At the MACE-MPA-0 (machine-learned potential) level, Co₄Pd₅In in P4/mmm, no. 123 shows a K_0 of 164 GPa.
According to HSE, BaBi₂S₆ in P3̄1m, no. 162 (remark: doubtful) has a hole effective mass (harmonic mean over directions) of 1.275 m_e.